Simulation summary

## Ga_Si near the SiO$_2$/GaN polar-face interfaces, 2.0 Å deep in a-SiO$_2$ on Ga-face GaN (0001), interface 1, 4 O neighbours
TASK results
remark: one site in one model; the same calculation in HSE06 missed its lab check
transition level above valence band of GaN (0/-1): 0.17 eV

## •N≡Ga3 center near the interface of HfO$_2$ on GaN(0001), 1.3 Å from the HfO$_2$/N-face GaN(000-1) interface (interface 2), on the GaN side
r²SCAN results
remark: one site in one model; the same calculation in HSE06 failed its lab check on Si and SiC
transition level above valence band of GaN (0/-1): 0.62 eV

## Ga vacancy near the pseudomorphic Al$_{0.25}$Ga$_{0.75}$N/GaN(0001) interface, Ga-polar (0001) GaN/Al$_{0.25}$Ga$_{0.75}$N interface 1, 4.2 Å into the Al$_{0.25}$Ga$_{0.75}$N, site with 4 N bonds
HSE06 results
remark: one site in one model; this method missed its lab check
transition level above valence band of GaN (0/-1): 1.40 eV
transition level below conduction band of GaN (0/-1): 1.81 eV
transition level above valence band of Al0.25Ga0.75N (0/-1): 1.58 eV
transition level below conduction band of Al0.25Ga0.75N (0/-1): 2.13 eV
transition level above valence band of GaN (-1/-2): 1.76 eV
transition level below conduction band of GaN (-1/-2): 1.45 eV

## a Si dangling bond (backed by three N) with added SH near the interface of Si3N4 on the polar faces of GaN, 1.0 Å into the amorphous Si3N4 from interface 2, the N face, (000-1), of GaN against Si3N4
HISS results
remark: one site in one model; one charge is only metastable; the glass itself may hold the carrier; a lower structure may be missing; the passivant also bonds to other atoms; the passivant doesn't stay bonded at the defect; the defect moves or rebonds away from this site; a nearby site is lower; a lower state of another sort isn't counted; the same calculation in HSE06 missed its lab check
transition level above valence band of GaN (+2/+1): 4.39 eV

## an Al vacancy near the interface of pseudomorphic Al0.5Ga0.5N on GaN(0001), 6.0 Å into the Al0.5Ga0.5N from interface 2, the N face, (000-1), of GaN against Al0.5Ga0.5N, at a site bonded to 4 N
TASK results
remark: one site in one model; a metastable level in HSE06; the defect moves or rebonds away from this site; not converged with the cell's size; the same calculation in HSE06 missed its lab check
transition level above valence band of GaN (+3/+2): 0.36 eV